First-principles data

Compound, Space group, Functional, Average volume per atom [A^3/atom]
IrRu3, "Imm2, no. 44", PET-OMAD-S (machine-learned potential), 13.5